Compound; System; Method; Remark; Electron optical effective mass [m_0]; Bare plasma frequency ω_p [eV]
InP:S (F-43m, N_S = 7.3×10²⁰ cm⁻³, 3.7% of P sites); periodically repeated neutral impurity, at the pure host's r2SCAN+rVV10 lattice constants, SOC not included; HSE06 on r2SCAN geometries; "this method missed its lab check; the sampled k-points may miss some valleys"; 0.278; 1.90
SiGe:P (F-43m, N_P = 8.7×10²⁰ cm⁻³, 3.7% of Si sites); ordered alloy phase, periodic dopants in the neutral charge state, undoped r2SCAN lattice vectors, spin-orbit effects omitted; HSE06 on r2SCAN geometries; this method missed its lab check; 0.378; 1.78
heavily phosphorus-doped germanium (Fd-3m, 3.12% of sites substituted, 1.4×10²¹ cm⁻³); periodic dopants in the neutral charge state, undoped r2SCAN lattice vectors, spin-orbit effects omitted, bottom of the conduction band taken at L; r2SCAN; "the same calculation in HSE06 missed its lab check; the sampled k-points may miss some valleys"; 0.207; 3.02
La-doped InGaZnO₄ (R3m, 25% of Zn sites substituted, 3.1×10²¹ cm⁻³); host crystal with unmixed Ga and Zn layers at its undoped r2SCAN lattice constants, regularly spaced neutral dopants, without spin-orbit effects; TASK on r2SCAN geometries; the same calculation in HSE06 missed its lab check; 0.668; 2.52
Sb-substituted 4H-SiC (P63mc, 6.25% of Si atoms replaced, dopant density 3.0×10²¹ cm⁻³); charge-neutral periodic doping, quasicubic site bonded to 4 carbon atoms, cell fixed to the undoped r2SCAN lattice, dopant site symmetry 3m, no spin-orbit interaction; HSE06 on r2SCAN geometries; "this method missed its lab check; another form is close in energy, and other methods may prefer it"; 0.495; 2.90
InGaZnO4 (R3m) with Zr on 25% of the In sites (3.1×10²¹ cm⁻³); crystal with Ga and Zn in separate layers, periodic array of neutral dopants, at the undoped r2SCAN lattice, no spin-orbit coupling; TASK on r2SCAN geometries; the same calculation in HSE06 missed its lab check; 0.771; 2.34
hydrogen-doped SnO₂ (space group P42/mnm) with 3.12% of the oxygen substituted (1.7×10²¹ dopant atoms/cm³); neutral dopants on a regular lattice, r2SCAN cell of the dopant-free crystal, SOC off; LAK on r2SCAN geometries; "the same calculation in HSE06 missed its lab check; the mass is rough, as the band is strongly mixed"; 0.640; 1.93
Sc-doped InGaZnO₄ (R3m, 25% of Zn sites substituted, 3.1×10²¹ cm⁻³); host crystal with unmixed Ga and Zn layers at its undoped r2SCAN lattice constants, regularly spaced neutral dopants, without spin-orbit effects; LAK on r2SCAN geometries; the same calculation in HSE06 missed its lab check; 0.648; 2.56
GaAs:Se (F-43m, N_Se = 8.1×10²⁰ cm⁻³, 3.7% of As sites); neutral dopants on a regular lattice, r2SCAN cell of the dopant-free crystal, SOC off; r2SCAN; "the same calculation in HSE06 missed its lab check; the sampled k-points may miss some valleys"; 0.212; 2.30
InAs:Sn (F-43m, N_Sn = 6.6×10²⁰ cm⁻³, 3.7% of In sites); periodically repeated neutral impurity, at the pure host's r2SCAN+rVV10 lattice constants, SOC not included; LAK on r2SCAN geometries; "the same calculation in HSE06 missed its lab check; the band is ill-defined at some k-points; the sampled k-points may miss some valleys"; 0.255; 1.89
F-43m 3C-SiC with Te impurities filling 6.25% of the C sites (N_Te = 3.0×10²¹ cm⁻³); neutral dopants on a regular lattice, r2SCAN cell of the dopant-free crystal, SOC off; r2SCAN; "the same calculation in HSE06 missed its lab check; the mass is rough, as the band is strongly mixed"; 0.460; 4.26
4H-SiC (P63mc) with As on 6.25% of the Si sites (3.0×10²¹ cm⁻³); periodic array of neutral dopants, site beside 4 C (quasi-cubic), at the undoped r2SCAN lattice, site symmetry 3m, no spin-orbit coupling; r2SCAN; "the same calculation in HSE06 missed its lab check; another form is close in energy, and other methods may prefer it"; 0.522; 2.83
heavily zirconium-doped β-Ga₂O₃ (C2/m) with dopants occupying 8.33% of the gallium sites (3.2×10²¹ atoms/cm³); periodically repeated neutral dopants, site with 6 O neighbors, r2SCAN lattice constants of the pristine host, no SOC; r2SCAN; "the same calculation in HSE06 missed its lab check; the mass is rough, as the band is strongly mixed"; 0.747; 2.42
P63mc phase of ZnO incorporating 2.6×10²¹ Sb atoms per cm³ in place of 6.25% of its Zn atoms; periodic array of neutral dopants, at the undoped r2SCAN lattice, site symmetry 1, no spin-orbit coupling; LAK on r2SCAN geometries; "the same calculation in HSE06 missed its lab check; another form is close in energy, and other methods may prefer it; the mass is rough, as the band is strongly mixed"; 0.741; 2.22
Ti-doped InGaZnO₄ (R3m, 11.1% of Zn sites substituted, 1.4×10²¹ cm⁻³); host crystal with unmixed Ga and Zn layers at its undoped r2SCAN lattice constants, regularly spaced neutral dopants, without spin-orbit effects; HSE06 on r2SCAN geometries; this method missed its lab check; 0.452; 2.04